The (010) surface of Hf3P2 in Pnma (5.3 Å film) was studied in PET-OMat-S (machine-learned potential), where its surface energy equals 1.9 J/m².
Within PET-OMat-S (machine-learned potential), the (11-20) face of Cu5Ni2 in R-3m (3.8 Å film) is found to have a surface energy of 2.0 J/m².
The (11-20) face of HgCdTe2 in P3m1 (6.9 Å film) was studied in optB86b-vdW (remark: doubtful: it includes the strain energy of another functional's geometry), where its surface energy equals 0.3 J/m².
The (1 1 0) face of Zn2La in Imma (9.8 Å film) was studied in PBEsol, where its surface energy equals 1.2 J/m².
The (0 1 0) face of PbBa in Cmcm (19.4 Å film) was studied in PBE, where its surface energy equals 0.2 J/m².
The (0 1 0) face of Ni2GeSi in Pmc2_1 (16.9 Å film) was studied in PET-OMat-S (machine-learned potential), where its surface energy equals 1.8 J/m².
The (1 0 0) face of SnSi2CGe2 in Imm2 (5.8 Å film) was studied in PET-MAD-S 1.6 (machine-learned potential), where its surface energy equals 1.2 J/m².
The (11-20) face of TiCs2PCl in P-6m2 (4.3 Å film) was studied in r²SCAN (remark: doubtful: it includes the strain energy of another functional's geometry), where its surface energy equals 0.2 J/m².
Within LDA, the (010) surface of orthorhombic PtSi in Pnma (3.6 Å film) (remark: doubtful: it includes the strain energy of another functional's geometry) is found to have a surface energy of 1.4 J/m².
The (11-20) face of Mg3P2 in P-3m1 (8.3 Å film) was studied in PBE (remark: doubtful: it includes the strain energy of another functional's geometry), where its surface energy equals 0.8 J/m².
Within PBE, the (1 0 0) face of SnHfO4 in P-42_1m (4.8 Å film) is found to have a surface energy of 1.1 J/m².
The (001) surface of Co2GeS2Se in P21 (11.1 Å film) was studied in MACE-MPA-0 (machine-learned potential), where its surface energy equals 0.7 J/m².
The (010) surface of NaY2ScS4 in C2/m (3.9 Å film) was studied in PBE, where its surface energy equals 0.8 J/m².
The (1 1 0) face of ScYN2 in P4/mmm (9.5 Å film) was studied in WC (remark: doubtful: it includes the strain energy of another functional's geometry), where its surface energy equals 1.1 J/m².
In experiments on TaC (phase not stated), the mean surface energy is 1.29 J/m² (1373 K). The (11-20) face of TaC in P6_3/mmc (3.7 Å film) was studied in PET-MAD-S 1.6 (machine-learned potential), where its surface energy equals 2.5 J/m².
The (11-20) face of Al2Ga2InAs5 in R3m (8.1 Å film) was studied in revPBE (remark: doubtful: it includes the strain energy of another functional's geometry), where its surface energy equals 0.5 J/m².